Relaxed structures from a DFT study of the aqueous cleavage of the Ge-O bond of GeH(SiH3)2-OH (a cluster model of SiGe) by F⁻; 3 further explicit waters

They can include metastable forms and fragments. Learned potentials proposed many of the starting structures.

The reactants' complex (1 F, 1 Ge, 14 H, 4 O and 2 Si atoms, charge -1, singlet), relaxed in B3LYP-D4 in a continuum of water:
22
pbc="F F F"
Si -0.328 -0.237 -2.095
Ge 0.461 1.525 -0.665
Si 2.812 1.448 -0.186
O -0.452 1.46 0.921
F -0.329 -0.894 1.975
O -2.55 -1.725 0.947
O 1.57 -2.447 1.134
O -3.163 0.987 0.449
H -0.192 -1.549 -1.414
H 0.485 -0.258 -3.34
H -1.753 -0.025 -2.457
H 0.068 2.91 -1.225
H 3.167 2.492 0.811
H 3.184 0.118 0.363
H 3.59 1.682 -1.431
H -0.36 0.559 1.352
H -2.324 -2.203 0.136
H -1.67 -1.45 1.34
H 0.855 -1.827 1.451
H 2.255 -1.868 0.771
H -3.086 0.014 0.564
H -2.238 1.289 0.6

The products' complex (1 F, 1 Ge, 14 H, 4 O and 2 Si atoms, charge -1, singlet), relaxed in B3LYP-D4 in a continuum of water:
22
pbc="F F F"
Si -0.082 -2.223 -1.799
Ge -0.64 0.096 -1.603
Si -2.8 0.696 -0.771
O -0.383 -0.47 0.9
F -0.775 0.603 -3.393
O 0.102 2.216 1.88
O 2.21 -0.713 1.313
O 2.69 1.727 1.68
H 1.278 -2.472 -1.257
H -0.118 -2.645 -3.224
H -1.063 -3.034 -1.035
H 0.518 1.021 -1.194
H -3.388 -0.46 -0.048
H -2.699 1.849 0.159
H -3.697 1.063 -1.898
H -0.863 -1.211 1.3
H -0.261 1.353 1.605
H 1.102 2.069 1.838
H 0.594 -0.638 1.073
H 2.649 -0.975 0.49
H 2.461 0.306 1.467
H 3.164 1.841 2.517

An intermediate (1 F, 1 Ge, 14 H, 4 O and 2 Si atoms, charge -1, singlet), relaxed in B3LYP-D4 in a continuum of water:
22
pbc="F F F"
Si -0.65 -1.709 0.666
Ge 0.778 -0.268 -0.588
Si 1.497 -1.065 -2.718
O 2.379 -0.211 0.474
F -1.238 -0.168 -1.787
O -1.228 1.96 2.004
O -2.488 1.569 -0.407
O 1.355 1.041 2.728
H -1.061 -2.861 -0.179
H -1.873 -1.015 1.139
H 0.049 -2.262 1.862
H 0.545 1.247 -0.494
H 1.267 -0.042 -3.772
H 0.747 -2.294 -3.087
H 2.949 -1.403 -2.723
H 2.723 -1.101 0.645
H -1.849 1.591 2.649
H -1.657 1.801 1.125
H -2.484 2.39 -0.921
H -2.004 0.894 -0.981
H 0.472 1.324 2.406
H 1.771 0.581 1.96
